Computed values

- zinc-blende GaAs (F-43m), interstitial Ta, charge +1, spin 1, about C3v symmetry, nucleus: Ta with 4 Ga at 2.52 to 2.70 Å and 6 As at 2.83 to 2.89 Å, part of the defect and with the most spin: HSE06 hybrid DFT (remark: transition-metal guests' couplings missed their lab check; much of the isotropic part may be the PAW potential's error; the PAW potential made test molecules' isotropic parts too large; the orbital term is left out, and may be large; the isotropic part lacks core polarization; in a test radical the isotropic part was over 25% off the all-electron value) isotropic ¹⁸¹Ta hyperfine coupling a -160 MHz
- monoclinic hafnia, scandium atom occupying a hafnium lattice site complexed with a tantalum atom occupying a hafnium lattice site, charge -1, spin 1/2, about C1 symmetry, nucleus: Ta with 7 O at 2.01 to 2.24 Å, part of the defect and with the most spin: DD-PBE0 on HSE06 geometries (remark: transition-metal guests' couplings missed their lab check; much of the isotropic part may be the PAW potential's error; the PAW potential made test molecules' isotropic parts too large; the orbital term is left out, and may be large; the isotropic part lacks core polarization) isotropic ¹⁸¹Ta hyperfine coupling a -537 MHz